Calculated properties

Calculations on the recoil ejection of TiF from the surface of initially bare TiN(100), with N replaced by 3 F at 5.6 per nm² (outward normal kick, whole TiF moiety, anchored by 1 Ti-N and 3 Ti-F bonds, Ti 0.74 Å below the highest atom, 0.71 nm² cell, 0 K) with r2SCAN yield a length of its Ti-N bond to the surface (before the kick) of 1.93 Å, a mean length of its Ti-F bonds to the surface (before the kick) of 1.98 Å, a Ti-F bond length within the group (before the kick) of 1.79 Å, a total Bader charge of the group (before the kick) of 1.44 e, a Bader charge of the kicked Ti (before the kick) of 2.07 e and a mean Bader charge of the F bonded to it (before the kick) of -0.71 e.